C7H7ClO4 [P-1]
functional: r²SCAN+D3(BJ)
calculated E_gap: 2.90 eV